Calculated properties

Task: estimate the PET-OMAD-S (machine-learned potential) result for In2AlGaS2Te2 [C2] (remark: doubtful: the cell and its end members may not have kept one structure).
Answer: energy of mixing from InGaSTe and InAlSTe in the C2 structure 66.45 meV/atom